Calculated properties

α-quartz SiO2(0001) with 9.7 geminal silanols per nm², then modified (OH replaced by Cl: 9.7 per nm²), recoil ejection of OSiCl3 from the surface, kick along the outward normal to the group OSiCl3 as a whole, which has 1 O-Si bond to the surface and whose O lies 2.95 Å below the highest atom, 1.44 nm² cell at 0 K, one trajectory after a recoil of 21.11 eV by r2SCAN molecular dynamics → atomic-sphere magnetic moment of the OSiCl3 group at t = 100.59 fs 0.36 μ_B, atomic-sphere magnetic moment of the OSiCl3 group at t = 122.88 fs 0.71 μ_B, atomic-sphere magnetic moment of the OSiCl3 group at t = 145.61 fs 0.81 μ_B